Computed values

| Compound | Symmetry | Method | Result |
|---|---|---|---|
| TlCu3In6SiTe13 | No. 1 | r2SCAN+rVV10 | Young's modulus 35 GPa |
| MgNi4O8 | No. 166 | Boltzmann equation in r2SCAN+U | share of the lattice thermal conductivity that is tunnelling between modes at 300 K by the Boltzmann equation in r2SCAN+U 1.08 %; mean width of the phonons, as a share of their frequency, at 300 K by the Boltzmann equation in r2SCAN+U 0.64 % |